Computed values

Task: estimate the r2SCAN and r2SCAN+rVV10 result for diphosphorus triselenide (P2Se3) [No. 14].
Answer: max. polar LO freq. 397 cm⁻¹

Q: What does r²SCAN give for CaZnTi2O6 [No. 15]?
A: The max. polar LO freq. is 891 cm⁻¹.

Task: estimate the r²SCAN result for barium gallate (BaGa2O4) [No. 36].
Answer: max. polar LO freq. 834 cm⁻¹

Q: What does r2SCAN and r2SCAN+rVV10 give for BaGaSb [No. 156]?
A: The max. polar LO freq. is 174 cm⁻¹.

Q: What does r2SCAN and r2SCAN+rVV10 give for K2AgSb [No. 63]?
A: The max. polar LO freq. is 203 cm⁻¹.

Task: estimate the r2SCAN+U and HSE06 result for V2O3F [No. 63].
Answer: max. polar LO freq. 917 cm⁻¹

Task: estimate the r2SCAN and r2SCAN+rVV10 result for CaAl2Se4 [No. 66].
Answer: max. polar LO freq. 418 cm⁻¹

Task: estimate the r²SCAN result for kieserite-type ZnSeO4·H2O.
Answer: max. polar LO freq. 3360 cm⁻¹

Q: What does r²SCAN give for Sr2Sn(OH)8 [No. 14]?
A: The max. polar LO freq. is 3768 cm⁻¹.

Q: What does r²SCAN give for Rb2Li2GeO4 [No. 2]?
A: The max. polar LO freq. is 793 cm⁻¹.

Task: estimate the r²SCAN result for ZnInPS [No. 160].
Answer: max. polar LO freq. 366 cm⁻¹

Task: estimate the r²SCAN result for ScGaMoO6 [No. 102].
Answer: max. polar LO freq. 823 cm⁻¹

Q: What does r²SCAN give for Li8Ta2O9 [P-1]?
A: The max. polar LO freq. is 842 cm⁻¹.

Q: What does r2SCAN and HSE06 give for CaMn2PN [Cmcm]?
A: The max. polar LO freq. is 809 cm⁻¹.

Q: What does r²SCAN give for InAlF6 [No. 148]?
A: The max. polar LO freq. is 725 cm⁻¹.

Q: What does r2SCAN+rVV10 and HSE06 give for alpha-NaFeO2-type KCeS2?
A: The max. polar LO freq. is 298 cm⁻¹.